Mn3O2F4 (space group C2, No. 5) by r2SCAN+U shifted to the HSE06 gap → principal refractive index at 589 nm (axis inclined 41° to c) 1.06, real part of the refractive index for E ∥ b at 589 nm 2.49, refractive index n at 42° from [100] (λ = 589 nm) 2.42
Pd2Te3 (space group Cmcm) by r2SCAN+rVV10 shifted to the HSE06 gap → refractive index at 589 nm for light polarized along a 5.00, real part of the refractive index for E ∥ b at 589 nm 3.37, n_c(589 nm) 4.42
PuICl6 (space group C2/m, No. 12) by r2SCAN+rVV10 shifted to the HSE06 gap → principal refractive index at 589 nm (axis inclined 13° to c) 2.01, refractive index n at 31° from [100] (λ = 589 nm) 2.31, real part of the refractive index for E ∥ b at 589 nm 2.77
TlVI4 (space group P-1, No. 2) by r2SCAN+U+rVV10 shifted to the HSE06 gap → principal refractive index at 589 nm (axis inclined 30° to c) 1.78, refractive index n at 37° from [100] (λ = 589 nm) 2.27, refractive index at 589 nm in a direction 37° from the b axis 2.37
K2Pb3(CO3)3F2 (space group P63/mmc, No. 194) by r2SCAN+rVV10 shifted to the HSE06 gap → n_⊥c (λ = 589 nm) 1.94, n_c(589 nm) 1.76
BaBi2Ga2O7 (space group C2) by r2SCAN shifted to the HSE06 gap → RI (λ = 589 nm, ⊥ ab plane) 1.92, refractive index at 589 nm for light polarized along a 2.02, real part of the refractive index for E ∥ b at 589 nm 2.02
Y(SeO4)F (space group C2/m, No. 12) by r2SCAN shifted to the HSE06 gap → real part of the refractive index for E ∥ b at 589 nm 1.65, refractive index n at 44° from [100] (λ = 589 nm) 1.71, principal refractive index at 589 nm (axis inclined 28° to c) 1.71
CaZr2F10 (space group C2/c, No. 15) by r2SCAN shifted to the HSE06 gap → index of refraction for 589 nm light polarized perpendicular to the bc-plane 1.50, n_c(589 nm) 1.51, real part of the refractive index for E ∥ b at 589 nm 1.52
CHAgO2 (space group Pccn) by r2SCAN+rVV10 shifted to the HSE06 gap → refractive index at 589 nm for light polarized along a 1.78, real part of the refractive index for E ∥ b at 589 nm 1.92, n_c(589 nm) 1.81
Cs2SnBr5Cl (space group I4mm, No. 107) by r2SCAN+rVV10 shifted to the HSE06 gap → n_⊥c (λ = 589 nm) 1.94, n_c(589 nm) 1.91
RbTlUCl6 (space group P-31c) by r2SCAN+U shifted to the HSE06 gap → n_⊥c (λ = 589 nm) 1.71, n_c(589 nm) 1.67
KPtPaTe3 (space group Cmcm, No. 63) by r2SCAN+rVV10 shifted to the HSE06 gap → refractive index at 589 nm for light polarized along a 3.56, real part of the refractive index for E ∥ b at 589 nm 2.81, n_c(589 nm) 3.01